| Crystal | System | Method | Remark | Result |
|---|---|---|---|---|
| Ir(acac)3* → Ir(acac)2* + acac* on CH₃-modified Ir(111) (CH₃ coverage 3.7 nm⁻²) | 1.61 nm² cell, acac: acetylacetonate | harmonic transition-state theory on r²SCAN+rVV10//rev-vdW-DF2 | the same calculation in rev-vdW-DF2 missed its lab check on clean surfaces' barriers; DFT didn't follow the whole path; may be too fast, as any rise to the separated fragments isn't counted | log10 of the rate constant of the forward reaction in s⁻¹ at 200 °C -2.2; log10 of the rate constant of the forward reaction in s⁻¹ at 300 °C 0.6; log10 of the rate constant of the forward reaction in s⁻¹ at 400 °C 2.5 |
| decomposition CH₃OH* → CH₃* + OH* at 1.3 PhEt nm⁻² precoverage on Ru(0001) | 1.59 nm² cell, PhEt: ethylbenzene | harmonic transition-state theory on RPBE//rev-vdW-DF2 | only an estimate, as no saddle converged | log10 of the rate constant of the forward reaction in s⁻¹ at 200 °C -1.6; log10 of the rate constant of the forward reaction in s⁻¹ at 300 °C 0.7; log10 of the rate constant of the forward reaction in s⁻¹ at 400 °C 2.4; 300 °C reverse rate constant per site at unit coverages, log10(k/s⁻¹) -3.8; common logarithm of the reaction probability per surface collision from the gas phase at 300 °C, layer blocking not included -16.0 |
| reaction CoCp(CO)2* + H* → Co(CO)2* + CpH* on Si-terminated CoSi2(111) precovered with 8.1 H per nm² | surface cell area 1.49 nm² | harmonic transition-state theory on rev-vdW-DF2 | this method missed its lab check on clean surfaces' barriers; the layer has a lower arrangement that the search missed; the saddle has no imaginary mode on a rigid slab; a lower path, on which other bonds change too, may exist; the barrier may be too low, as DFT didn't follow the whole path; a lower path may have been missed; DFT didn't follow the whole path; may be too fast, as any rise to the separated fragments isn't counted | base-10 logarithm of the per-site forward rate constant in s⁻¹ at 200 °C and unit coverages -11.8; base-10 logarithm of the per-site forward rate constant in s⁻¹ at 300 °C and unit coverages -7.5; base-10 logarithm of the per-site forward rate constant in s⁻¹ at 400 °C and unit coverages -4.6 |
| CH₃CH(CH₃)OH* dissociation to CH₃CH(CH₃)O* + H* on CH₂CHCHCH₂/Mo(110) with 1.8 CH₂CHCHCH₂ species/nm² | surface cell area 1.12 nm² | harmonic transition-state theory on optB88-vdW//rev-vdW-DF2 | the same calculation in rev-vdW-DF2 missed its lab check on clean surfaces' barriers; the layer has a lower arrangement that the search missed; may be too fast, as any rise to the separated fragments isn't counted | log10 of the rate constant of the forward reaction in s⁻¹ at 200 °C 11.7; log10 of the rate constant of the forward reaction in s⁻¹ at 300 °C 12.0; log10 of the rate constant of the forward reaction in s⁻¹ at 400 °C 12.2 |
| SiH₂I₂* dissociation into SiH₂I* and I* on the Si-terminated (112) surface of tetragonal MoSi₂ with 6.5 preadsorbed Br atoms per nm² | surface cell area 1.24 nm² | harmonic transition-state theory on RPBE//rev-vdW-DF2 | the surface itself rearranges; the layer has a lower arrangement that the search missed; the barrier may be too high, as the path starts above the reactants' lowest state; the layer rearranges into a higher form than its reference, and a lower one may exist; the reactant is unbound in this method, so this means little | log10 of the rate constant of the forward reaction in s⁻¹ at 200 °C -22.2; log10 of the rate constant of the forward reaction in s⁻¹ at 300 °C -16.2; log10 of the rate constant of the forward reaction in s⁻¹ at 400 °C -12.0 |
| Rh(cyclo[CCHCHCHCH])(cod)* dissociation on Rh(100) (yielding Rh(cod)* + cyclo[CCHCHCHCH]*) | cod: 1,5-cyclooctadiene | harmonic transition-state theory on rev-vdW-DF2 | this method missed its lab check on barriers; an adsorbate's ring lies on the surface, and has nearly left its metal | log10 of the rate constant of the forward reaction in s⁻¹ at 200 °C 5.7; log10 of the rate constant of the forward reaction in s⁻¹ at 300 °C 7.0; log10 of the rate constant of the forward reaction in s⁻¹ at 400 °C 7.9 |
| surface reaction CH₃CH(CH₃)NH₂* → CH₃CH(CH₃)NH* + H* over θ-CuAl₂(101) (Al/Cu termination) | - | harmonic transition-state theory on optB88-vdW//rev-vdW-DF2 | the same calculation in rev-vdW-DF2 missed its lab check on barriers | log10 of the rate constant of the forward reaction in s⁻¹ at 200 °C 4.5; log10 of the rate constant of the forward reaction in s⁻¹ at 300 °C 6.0; log10 of the rate constant of the forward reaction in s⁻¹ at 400 °C 7.0; 300 °C reverse rate constant per site at unit coverages, log10(k/s⁻¹) 2.4; log10 of the reactive sticking probability at 300 °C -1.1 |
| the reaction Ni(CH2CHCH2)(Cp)* + H* → Ni(Cp)* + CH3CHCH2* on Al/Ni-terminated NiAl(110) precovered with 10.7 H per nm² | 0.94 nm² cell | harmonic transition-state theory on rev-vdW-DF2 | this method missed its lab check on clean surfaces' barriers; the path may rise further; only an estimate, as no saddle converged; may be too fast, as any rise to the separated fragments isn't counted | base-10 logarithm of the per-site forward rate constant in s⁻¹ at 200 °C and unit coverages 9.0; base-10 logarithm of the per-site forward rate constant in s⁻¹ at 300 °C and unit coverages 9.5; base-10 logarithm of the per-site forward rate constant in s⁻¹ at 400 °C and unit coverages 9.9 |
| CH₂C* → CHC* + H*, Al/Cu-terminated η2-CuAl(001), axes b < c < a | - | harmonic transition-state theory on rev-vdW-DF2 | this method missed its lab check on barriers | log10 of the rate constant of the forward reaction in s⁻¹ at 200 °C 3.1; log10 of the rate constant of the forward reaction in s⁻¹ at 300 °C 4.8; log10 of the rate constant of the forward reaction in s⁻¹ at 400 °C 6.0; 300 °C reverse rate constant per site at unit coverages, log10(k/s⁻¹) 7.9 |
| elementary step N(CH₃)₂* + * → CH₃NCH₂* + H* on Ni₂Al₃(101̄1) with Al termination | - | harmonic transition-state theory on r²SCAN+rVV10//rev-vdW-DF2 | the same calculation in rev-vdW-DF2 missed its lab check on barriers; the barrier may be too low, as DFT didn't follow the whole path | log10 of the rate constant of the forward reaction in s⁻¹ at 200 °C 2.7; log10 of the rate constant of the forward reaction in s⁻¹ at 300 °C 4.6; log10 of the rate constant of the forward reaction in s⁻¹ at 400 °C 6.0; 300 °C reverse rate constant per site at unit coverages, log10(k/s⁻¹) 1.9 |
| loss of one H atom from adsorbed CH₃O to the Hf/N-terminated HfN(100) surface, leaving HCHO* and H* | - | harmonic transition-state theory on optB88-vdW//rev-vdW-DF2 | the same calculation in rev-vdW-DF2 missed its lab check on barriers | log10 of the rate constant of the forward reaction in s⁻¹ at 200 °C -1.2; log10 of the rate constant of the forward reaction in s⁻¹ at 300 °C 1.1; log10 of the rate constant of the forward reaction in s⁻¹ at 400 °C 2.7; 300 °C reverse rate constant per site at unit coverages, log10(k/s⁻¹) 3.0 |
| reaction TaCpN* + H* → TaN* + CpH* on N-terminated ε-TaN(10-11) | - | harmonic transition-state theory on RPBE//rev-vdW-DF2 | the saddle is only one stage's, and another may be higher; DFT didn't follow the whole path | base-10 logarithm of the per-site forward rate constant in s⁻¹ at 200 °C and unit coverages -19.6; base-10 logarithm of the per-site forward rate constant in s⁻¹ at 300 °C and unit coverages -14.0; base-10 logarithm of the per-site forward rate constant in s⁻¹ at 400 °C and unit coverages -10.0; 300 °C reverse rate constant per site at unit coverages, log10(k/s⁻¹) 2.0 |
| decomposition of adsorbed AlCl₃ to adsorbed AlCl₂ and adsorbed Cl on aluminum-terminated RuAl(100) with 14.9 preadsorbed aluminum atoms per square nanometer | surface cell area 1.07 nm² | harmonic transition-state theory on optB88-vdW//rev-vdW-DF2 | the same calculation in rev-vdW-DF2 missed its lab check on clean surfaces' barriers; the layer is metastable; may be too fast, as any rise to the separated fragments isn't counted | log10 of the rate constant of the forward reaction in s⁻¹ at 200 °C 9.7; log10 of the rate constant of the forward reaction in s⁻¹ at 300 °C 10.3; log10 of the rate constant of the forward reaction in s⁻¹ at 400 °C 10.7; log10 of the reactive sticking probability at 300 °C 0.0 |